Calculated properties

Pd₂SiGe in P2₁/c, #14, 2 + 2 superlattice
functional: GGA-PBEsol
mean density of states in a window of roughly ±0.4 eV centred on E_F: 0.275 states/eV per atom

LiAgF in P2/m, 1 + 1 superlattice
functional: PW91
mean density of states in a window of roughly ±0.4 eV centred on E_F: 0.092 states/eV per atom

HfZrV₂Si₂Ge₂ in Pmm2, #25, 2 + 2 superlattice
functional: WC
mean density of states in a window of roughly ±0.4 eV centred on E_F: 0.795 states/eV per atom

Li₂Mg₂BiAs in P2₁/m, #11, 2 + 2 superlattice
functional: GGA-PBEsol
mean density of states in a window of roughly ±0.4 eV centred on E_F: 0.133 states/eV per atom

Au₃CuSn₂Sb₂ in P2, #3, 2 + 2 superlattice
functional: GGA-PBE
mean density of states in a window of roughly ±0.4 eV centred on E_F: 0.420 states/eV per atom

BaCaAl₄Pb₂Si₂ in P3m1, #156, 1 + 1 superlattice
functional: GGA-PBE
mean density of states in a window of roughly ±0.4 eV centred on E_F: 0.286 states/eV per atom

Pb₄MnFeSe₄Te₂ in P3m1, #156, 2 + 2 superlattice
functional: GGA-PBEsol
mean density of states in a window of roughly ±0.4 eV centred on E_F: 0.455 states/eV per atom
spin polarization near the Fermi level: -39.53 %
max. atomic spin moment m_s: 4.208 μ_B

Mn₂Co₂SbAs in P4̄m2, #115, 1 + 1 superlattice
functional: r²SCAN
remark: doubtful
mean density of states in a window of roughly ±0.4 eV centred on E_F: 0.513 states/eV per atom
spin polarization near the Fermi level: 67.35 %
max. atomic spin moment m_s: 3.804 μ_B

Ti₂TaNbCu₂Ru₂ in Pmm2, #25, 2 + 2 superlattice
functional: r²SCAN
mean density of states in a window of roughly ±0.4 eV centred on E_F: 0.634 states/eV per atom

HfZrCr2C2N2 in P3m1, 1 + 1 superlattice
functional: GGA-PBEsol
remark: not the ground state
mean density of states in a window of roughly ±0.4 eV centred on E_F: 0.662 states/eV per atom
spin polarization near the Fermi level: 49.86 %
max. atomic spin moment m_s: 1.462 μ_B

Pd₂SnGe in Pmn2₁, #31
functional: GGA-PBE
mean density of states in a window of roughly ±0.4 eV centred on E_F: 0.278 states/eV per atom

Pt in I4/mmm
functional: GGA-PBE
mean density of states in a window of roughly ±0.4 eV centred on E_F: 1.145 states/eV per atom

TaNbAsP in Pmm2, #25, 1 + 1 superlattice
functional: LDA
mean density of states in a window of roughly ±0.4 eV centred on E_F: 0.253 states/eV per atom

Y3SiGeF in Pmm2, 1 + 1 superlattice
functional: GGA-PBE
mean density of states in a window of roughly ±0.4 eV centred on E_F: 0.652 states/eV per atom

Mn₃Fe₃Sn₂ in P6̄m2, #187
functional: GGA-PBEsol
mean density of states in a window of roughly ±0.4 eV centred on E_F: 0.902 states/eV per atom
spin polarization near the Fermi level: 13.65 %
max. atomic spin moment m_s: 1.875 μ_B

LaPd2GaSb in P4/nmm, 1 + 1 superlattice
functional: r²SCAN
mean density of states in a window of roughly ±0.4 eV centred on E_F: 0.463 states/eV per atom

Nb₂AsP in Imm2, #44
functional: GGA-PBEsol
mean density of states in a window of roughly ±0.4 eV centred on E_F: 0.274 states/eV per atom

HfTiB₂ in Pmc2₁, #26
functional: r2SCAN+rVV10
mean density of states in a window of roughly ±0.4 eV centred on E_F: 0.465 states/eV per atom

Ta₂SnSiC₄ in P3m1, #156, 3 + 3 superlattice
functional: GGA-PBE
mean density of states in a window of roughly ±0.4 eV centred on E_F: 0.319 states/eV per atom

TaWSe₂S₂ in P6̄m2, #187, 2 + 2 superlattice
functional: rev-vdW-DF2
remark: doubtful
mean density of states in a window of roughly ±0.4 eV centred on E_F: 0.388 states/eV per atom

fcc Ca
functional: r²SCAN
mean density of states in a window of roughly ±0.4 eV centred on E_F: 1.029 states/eV per atom

hexagonal FeNiGe
functional: revPBE
mean density of states in a window of roughly ±0.4 eV centred on E_F: 0.876 states/eV per atom
spin polarization near the Fermi level: -53.76 %
max. atomic spin moment m_s: 2.450 μ_B

In₂MnAlO₆ in P3̄m1, #164, 2 + 2 superlattice
functional: RPBE
mean density of states in a window of roughly ±0.4 eV centred on E_F: 0.088 states/eV per atom
spin polarization near the Fermi level: 0.63 %
max. atomic spin moment m_s: 3.382 μ_B

millerite-type NiSe
functional: GGA-PBEsol
mean density of states in a window of roughly ±0.4 eV centred on E_F: 0.548 states/eV per atom